{"formula": "trigonal Pb₂GeBr₆", "sg": "P3̄1m", "case": "Pb-site Sn, 1 of 6 replaced", "xc": "DFT-LDA", "calculated largest Eg near the Fermi energy [eV]": 1.929, "calculated occupied-unoccupied gap [eV]": 1.929}